KBa2O6I [R-3], -0.8% uniaxial strain along [11-20]
functional: HSE06
remark: doubtful: the cells may differ in a second way, such as a distortion that only some of them made, so their differences needn't come from the stated change
calculated band gap Eg: 4.82 eV

RuPt₄NiAl₄ [Amm2]
functional: BEEF-vdW
calculated band gap Eg: 0.00 eV